GGA-PBE predicts that the (001) surface plane of SrMgO2 in Pnma (11.4 Å film) has a surface energy γ of 1.01 J/m^2. GGA-PBEsol gives the (100) surface plane of rutile-type CrO2 (8.8 Å film) a surface energy γ of 1.14 J/m^2. Stillinger-Weber (force field) gives the (11-20) surface plane of CdZn3S4 in P3m1 (9.8 Å film) a surface energy γ of 1.08 J/m^2. PET-OMat-S (machine-learned potential) predicts that the (010) surface plane of Ga3P2As in Imm2 (5.9 Å film) has a surface energy γ of 0.76 J/m^2. PET-OMat-S (machine-learned potential) predicts that the (001) surface plane of LaNiSi2 in Cmcm (8.2 Å film) has a surface energy γ of 1.26 J/m^2. GGA-PBEsol predicts that the (100) surface plane of D0a TaNi3 (4.2 Å film) has a surface energy γ of 2.52 J/m^2. GGA-PBE predicts that the (001) surface plane of Th2S3-type Ti2O3 (8.1 Å film) (remark: doubtful: it includes the strain energy of another functional's geometry) has a surface energy γ of 1.80 J/m^2. SevenNet-l3i5 (machine-learned potential) predicts that the (110) surface plane of cubic AlN in F-43m (7.8 Å film) has a surface energy γ of 2.24 J/m^2. GGA-PBE gives the (110) surface plane of NbAs in I41md (4.8 Å film) (remark: doubtful: it includes the strain energy of another functional's geometry) a surface energy γ of 1.47 J/m^2. PET-OMat-S (machine-learned potential) predicts that the (010) surface plane of Li3Al2GaO6 in C2/m (12.8 Å film) has a surface energy γ of 1.85 J/m^2. GGA-PBE predicts that the (001) surface of anatase-type ZrO2 in I41/amd (13.5 Å film) has a surface energy γ of 1.11 J/m^2. Measurements on ZrO2 (amorphous) find a mean surface energy of 0.5 J/m² (surface in air, drop solution calorimetry). GGA-PBEsol predicts that the (100) surface plane of WMoSi4 in C2/m (7.8 Å film) has a surface energy γ of 2.67 J/m^2. LDA predicts that the (0001) surface plane of alpha-Ga2O3 in R-3c (9.0 Å film) (remark: doubtful: it includes the strain energy of another functional's geometry) has a surface energy γ of 1.57 J/m^2. r²SCAN predicts that the (11-20) surface plane of Pb2TeS in R-3m (6.5 Å film) has a surface energy γ of 0.53 J/m^2. LDA predicts that the (11-20) surface plane of InGaNAs in P3m1 (5.6 Å film) (remark: doubtful: it includes the strain energy of another functional's geometry) has a surface energy γ of 0.82 J/m^2. SevenNet-0 (machine-learned potential) predicts that the (100) surface plane of FeNiB2 in I-4m2 (5.9 Å film) has a surface energy γ of 2.03 J/m^2. GGA-PBEsol predicts that the (001) surface plane of B20 RhSi (4.7 Å film) (remark: doubtful: it includes the strain energy of another functional's geometry) has a surface energy γ of 1.57 J/m^2. SevenNet-0 (machine-learned potential) gives the (001) surface of LuNi4As2 in P42/mnm (3.7 Å film) a surface energy γ of 1.64 J/m^2. rigid-ion Morse (force field) predicts that the (10-10) surface plane of wurtzite MgO (11.5 Å film) has a surface energy γ of 1.22 J/m^2. Experimentally, MgO (Fm-3m) has a mean surface energy of 1.04 J/m² (powder, heat of solution). r²SCAN predicts that the (11-20) surface of InGaAs2 in P3m1 (6.3 Å film) (remark: doubtful: it includes the strain energy of another functional's geometry) has a surface energy γ of 0.56 J/m^2. GGA-PBE gives the (001) surface plane of rock-salt HfN in Fm-3m (6.8 Å film) (remark: doubtful: it includes the strain energy of another functional's geometry) a surface energy γ of 1.35 J/m^2. LDA predicts that the (001) surface plane of HfSnO4 in P21/m (13.6 Å film) (remark: doubtful: it includes the strain energy of another functional's geometry) has a surface energy γ of 1.49 J/m^2. GGA-PBE predicts that the (100) surface of TaMoN in P4/nmm (6.2 Å film) has a surface energy γ of 3.05 J/m^2. MACE-MPA-0+D3(BJ) (machine-learned potential) gives the (100) surface plane of MgGeO3 in C2/m (21.3 Å film) a surface energy γ of 1.12 J/m^2.